Calculated properties

a free-standing (210) film of 8 cation layers cut from antipolar orthorhombic (Pbca) Hf0.5Zr0.5O2, indexed on a 10.0 × 5.2 × 5.1 Å cell, Hf and Zr in alternate planes, with 3 H2O taken up on each face per 73 Å² cell
functional: r²SCAN+rVV10
remark: not checked against measurements; sensitive to the arrangement of H
average cation–OH bond length for OH coordinated to 3 cations on the lower-vacuum-level face: 2.28 Å
average partial charge (Bader) on OH attached to 3 cations on the face where the vacuum level is lower: -0.70 e